Calculated properties

TaSbO4 (Pnna) was studied in HSE, where its total magnetic moment per atom equals 0.0 μ_B/atom.
Within r2SCAN+rVV10, K2Si2S5 (C2/c) is found to have a theoretical density of 2.14 g/cm^3, an E_hull (compound itself excluded from the hull) of -43 meV/atom and a cohesive energy per atom of 4.15 eV per atom.
Within r2SCAN+rVV10, MnFeAl4 (P4/mmm) is found to have a computed band-gap energy of 0.0 eV.
Within r²SCAN, MgZn3Se4 (I-42m) is found to have a fully quasi-harmonic mean linear thermal expansivity at room temperature computed with r2SCAN of 7.7 ppm/°C and a percentage of the positive CTE contribution offset by negative-Grüneisen modes at room temperature (r2SCAN) of 19 %.
Within r²SCAN, the (010) face of CsGaS2-mC16 (C2/c) is found to have a surface energy γ of 0.1 J m-2.
hexagonal niobium diboride was studied in r²SCAN, where its hyperbolic window width ΔE equals 0.00 eV, its C*_ab equals 7, its L* equals 87, its a* (+ red, − green) equals -4, its b* equals 6 and its minimum plasma energy over polarizations equals 8.53 eV.
Ga2GeO5 (Pnnm) was studied in r²SCAN, where its total magnetic moment per atom equals 0.0 μ_B/atom.
The (100) face of Au5CdAl2 (Immm) was studied in r²SCAN, where its surface energy γ equals 0.8 J m-2.
The (130) surface of SrPd4Si2 (Cmmm) was studied in r²SCAN, where its surface energy γ equals 1.1 J m-2.
Within r2SCAN with the gap of HSE06, with independent particles, Ra4Al2O7 (P2_1/c) is found to have a largest principal static electronic refractive index n(0) of 1.87 and a single-oscillator energy E_0 of 10.1 eV.
La4OsSi (C2/c) was studied in r²SCAN (remark: the magnetic order is undecided), where its maximum local magnetic moment equals 0.08 Bohr magnetons, its spontaneous magnetization equals 0.03 T and its magnitude of the spin polarisation P at the Fermi energy equals 9 %.
magnesium fluorotitanate (R-3) was studied in r2SCAN+U+rVV10, without spin-orbit coupling, at 300 K (remark: or more), where its conduction-band density of states effective mass equals 50.00 m0.